Calculated properties

According to SCAN, Fᵢ in Hf₅Si₄ (space group P4₁2₁2) has an Eb of one added F atom of 2.84 eV, a relaxation volume Ω_rel of an interstitial fluorine atom of 8.7 Å3 and a change in the cell's net magnetic moment due to a single fluorine interstitial of 0.00 Bohr magnetons.
According to DFT-r2SCAN, FeIr7 (space group P4/mmm) has a mean atomic volume of 14.0 A^3/atom.